Computed values

formula; space group; system; method; remark; specific surface energy [J/m^2]
monoclinic copper germanium sulphide; -; (010)-oriented surface, 16.7 Å slab; DFT-r2SCAN; -; 0.48
B1 caesium iodide; -; (110)-oriented surface, 5.4 Å slab; SCAN; doubtful: it includes the strain energy of another functional's geometry; 0.15
Hf₂Mo₂CN; Cmmm; (100)-oriented surface, 7.0 Å slab; DFT-PBE; doubtful: it includes the strain energy of another functional's geometry; 2.16
ilmenite sodium metaantimonate; -; (112̄0)-oriented surface, 8.0 Å slab; PET-OMAD-S (machine-learned potential); -; 1.08
GaAl₂P₃; Imm2; (010)-oriented surface, 5.8 Å slab; DFT-PBEsol; -; 1.09
6R-CaSi2; R-3m; (11-20) surface, 3.9 Å film; RPBE; doubtful: it includes the strain energy of another functional's geometry; 0.79
In₃AsSb₂; Imm2; (010)-oriented surface, 20.7 Å slab; DFT-r2SCAN; -; 0.44
ordered In₀.₈Ga₀.₂P; Imm2; (100)-oriented surface, 8.2 Å slab; DFT-PBE; doubtful: it includes the strain energy of another functional's geometry; 0.62
antifluorite sodium monosulfide; Fm3̄m; (111)-oriented surface, 7.5 Å slab; PBE+D3; doubtful: it includes the strain energy of another functional's geometry; 0.45
ordered NiGe₀.₅Si₀.₅; P2₁; (001)-oriented surface, 4.6 Å slab; r2SCAN+rVV10; doubtful: it includes the strain energy of another functional's geometry; 0.95
rock-salt yttrium monosulphide; Fm3̄m; (001)-oriented surface, 21.8 Å slab; PET-OMat-S (machine-learned potential); -; 0.45
ordered InP₀.₅As₀.₅; R3m; (112̄0)-oriented surface, 6.3 Å slab; PBEsol+D3; doubtful: it includes the strain energy of another functional's geometry; 0.80
MgV₂O₆ (magnesium metavanadate); C2/m; (010)-oriented surface, 3.5 Å slab; DFT-PBE; -; 0.27
InAlPAs; R3m; (112̄0)-oriented surface, 8.1 Å slab; PET-OMat-S (machine-learned potential); -; 0.52
ordered PtGe₀.₅Si₀.₅; Pmma; (100)-oriented surface, 9.9 Å slab; PET-OMAD-S (machine-learned potential); -; 0.70
ordered K₀.₅Rb₀.₅Au; Fm3̄m; (110)-oriented surface, 14.5 Å slab; r2SCAN+rVV10; doubtful: it includes the strain energy of another functional's geometry; 0.30
orthorhombic cobalt monophosphide; -; (001)-oriented surface, 5.5 Å slab; DFT-PBEsol; -; 1.92
BiP; R3m; (11-20) surface, 6.1 Å film; DFT-PBEsol; -; 0.63
CsKSnCl₆; F4̄3m; (110)-oriented surface, 11.2 Å slab; DFT-PBE; -; 0.07
CdCu₂; I4/mmm; (110)-oriented surface, 10.9 Å slab; DFT-PBE; -; 0.97
InAlAsSb; R3m; (112̄0)-oriented surface, 7.8 Å slab; PET-MAD-S 1.6 (machine-learned potential); -; 0.38
NaBi; P4/mmm; (110)-oriented surface, 12.0 Å slab; DFT-r2SCAN; doubtful: it includes the strain energy of another functional's geometry; 0.33
RbC₈ (rubidium graphite); P6/mmm; (101̄0)-oriented surface, 17.1 Å slab; DFT-PBE; doubtful: it includes the strain energy of another functional's geometry; 2.47
Ba2SnO4; I4/mmm; (001) surface, 20.2 Å film; DFT-PBEsol; doubtful: it includes the strain energy of another functional's geometry; 0.55